Formula; Symmetry; Case; Functional; Calculated energy band gap [eV]
IrCuZnGa(100) surface; I-4m2; t_film = 7.6 Å; GGA-PBEsol; 0.00